* Im$\bar{3}$m W (100) on top of P2/c InNbO$_{4}$ (010): r2SCAN+rVV10 minimum atom–atom distance between film and substrate 2.05 Å, potential step due to the interface dipole 0.61 eV
* Al in place of Si at the interface of Ti5Si3(10-11) on Si(001), 1.69×10¹⁴ per cm²: DFT-r2SCAN (remark: another sort of site lies lower; a nearly equal site gives another shift; the contact is strongly strained; an idealized interface; this method failed its lab check) site energy when replacing silicon in the interior of Ti$_{5}$Si$_{3}$, with the main interface site taken as zero 1.72 eV
* Pnma ZrPtGe (101) on top of Cmcm Y$_{3}$Ge$_{4}$ (001): r2SCAN+rVV10 interfacial work of separation 3.13 J/m^2, minimum atom–atom distance between film and substrate 2.60 Å, junction contact potential 0.82 eV
* Fm$\bar{3}$m Rb$_{2}$Se (110)/Pnma SrZrO$_{3}$ (001) heterojunction: r2SCAN+rVV10 with HSE06 band edges E$_{v}$(film) - E$_{v}$(substrate) 1.62 eV, E$_{c}$(film) - E$_{c}$(substrate) -1.06 eV
* I$\bar{4}$2d AgGaSe$_{2}$ (101) on top of F$\bar{4}$3m InP (110): r2SCAN+rVV10 interfacial work of separation 0.65 J/m^2, minimum atom–atom distance between film and substrate 2.40 Å, potential step due to the interface dipole 0.20 eV
* Fm$\bar{3}$m HoS (100) on top of Pm$\bar{3}$m Ni$_{3}$Ge (100): r2SCAN+rVV10 interfacial work of separation 3.05 J/m^2, minimum atom–atom distance between film and substrate 2.30 Å, junction contact potential -2.68 eV
* Pm$\bar{3}$m ZrRu (110) on top of Immm Na$_{2}$PtO$_{2}$ (001): r2SCAN+rVV10 minimum atom–atom distance between film and substrate 2.23 Å, potential step due to the interface dipole 3.16 eV
* GaP channel with an a-Zr$_{0.6}$Ta$_{0.4}$O$_{2.2}$ dielectric: r2SCAN with hybrid band edges (remark: a learned potential made the glass; this method failed its lab check) conduction band offset (barrier for electrons) 0.908 eV, valence band offset (barrier for holes) 2.342 eV
* F$\bar{4}$3m AlAs (110) on top of Pmc2$_{1}$ AlGaN$_{2}$ (100) [wurtzite (11-20)]: r2SCAN+rVV10 interfacial work of separation 1.41 J/m^2, minimum atom–atom distance between film and substrate 1.84 Å, potential step due to the interface dipole 0.11 eV
* Nb3Lu on amorphous Al2O3: DFT-r2SCAN (remark: a learned potential made the glass) vacuum work function of the separated metal slab 3.077 eV, unrelaxed work of separation 3.479 J/m^2
* Fm-3m HfN(100) on Fm-3m K2S(111): r2SCAN+rVV10 (remark: this method failed a lab check: work of separation) interfacial work of separation 0.32 J/m^2
* P4/nmm HfSiS (001) on top of Fd$\bar{3}$m Ge (100): r2SCAN+rVV10 with HSE06 band edges (remark: this method failed a lab check: a barrier's change between two metals on one substrate) n-type barrier height 0.62 eV, p-type barrier height 0.05 eV
* 4H-SiC channel with an a-Hf$_{0.9}$Ti$_{0.1}$O$_{2}$ dielectric: r2SCAN with hybrid band edges (remark: a learned potential made the glass) valence band offset (barrier for holes) 2.024 eV
* Fm$\bar{3}$m PbSe (111) on top of Immm Li$_{2}$PdO$_{2}$ (001): r2SCAN+rVV10 interfacial work of separation 0.45 J/m^2, minimum atom–atom distance between film and substrate 2.45 Å, potential step due to the interface dipole 0.39 eV
* Pm$\bar{3}$m BaNbO$_{3}$ (100) on top of P6$_{3}$/mmc Re (10$\bar{1}$0): r2SCAN+rVV10 interfacial work of separation 3.27 J/m^2, minimum atom–atom distance between film and substrate 2.14 Å, junction contact potential -2.46 eV
* I4/mmm NbPd$_{3}$ (001) on top of I4$_{1}$/amd Mg$_{2}$NF (001): r2SCAN+rVV10 (remark: this method failed a lab check: work of separation) interfacial work of separation 1.81 J/m^2